PdLi3H2 (P4/mmm, tetragonal) | r2SCAN | D_calc 3.09 g/cm3 | energy relative to competing phases 123 meV atom⁻¹ | E_coh per atom 2.58 eV atom⁻¹ | electronic density of states at the Fermi level N(EF) 0.16 per eV per atom
MgCd3Se4 (I-42m) | r2SCAN+rVV10 | D_calc 5.06 g/cm3 | energy relative to competing phases 7 meV atom⁻¹ | E_coh per atom 2.98 eV atom⁻¹
Sc4P3S (Cmmm) | r2SCAN | λ⟨ω²⟩ (r2SCAN, with any SOC correction) 184 meV² | ω_log (r2SCAN, with any SOC correction) 29.2 meV
Ho2O6S (C2/c, monoclinic) | r2SCAN+rVV10 | elastic shear modulus 59 GPa | Young's modulus 156 GPa
InTiZrN (P63mc, hexagonal) | r2SCAN | elastic shear modulus 92 GPa | Young's modulus 229 GPa
Tb2TeS2 (Immm, orthorhombic) | HSE06 | D_calc 5.52 g/cm3 | energy relative to competing phases 1 meV atom⁻¹
AgLaBa2F8 (I4/mmm, tetragonal), (1 1 2)-oriented surface | r2SCAN | ionization potential 6.1 eV
NdAl3B4O12 (R32, rhombohedral) | HSE06, on the structure from r2SCANh | high-frequency dielectric constant (HSE06) 3.05